orthorhombic TaVCo6 intermetallic (Pmm2) by OFR2 (remark: doubtful) → magnetic moment 0.64 μB per atom
orthorhombic Ti3CrCN (Amm2), moments aligned in the same direction by DFT (LDA) → magnetic moment 0.04 μB per atom
tetragonal Hf3FeIr2 intermetallic (P4/mmm), +2.4% biaxial strain parallel to (001) by SOGGA (remark: doubtful) → magnetic moment 0.09 μB per atom
rhombohedral nickel zirconium oxide NiZrO3 (R-3) by SCAN → magnetic moment 0.40 μB per atom
trigonal Sc2MnIr3 intermetallic (P-3m1) by DFT-r2SCAN → magnetic moment 0.74 μB per atom
monoclinic VHf2SSe5 (Cm) by v2-sregTM → magnetic moment 0.13 μB per atom
Ru4CoAu4 (I4/mmm) by PBEsol+SOC → magnetic moment 0.36 μB per atom
hexagonal YRu2Hg3 intermetallic (P6/mmm) by PBEsol+SOC → magnetic moment 0.27 μB per atom